Simulation summary

Compound  Space group  Case  Theory  Remark  Core-level O 1s binding-energy shift (relative to the same site in the perfect crystal) [eV]  Core-level O 1s binding-energy shift (relative to the mean over O's sites in the perfect crystal) [eV]  Initial-state part of the O 1s shift (relative to the same site in the perfect crystal) [eV]  Final-state (screening) part of the O 1s shift (relative to the same site in the perfect crystal) [eV]
InGaZnO4 (indium gallium zinc oxide)  P2/m, no. 10  (Al_Zn + Li_Zn) complex, Ga and Zn ordered in rows, charge 0, atom: O with 2 Ga at 1.87 to 2.03 Å, 1 Li at 1.96 Å and 1 Zn at 1.96 Å, 2.0 Å from the defect  r2SCAN ΔSCF  such values missed their lab check  -0.36  -0.28  -0.45  0.09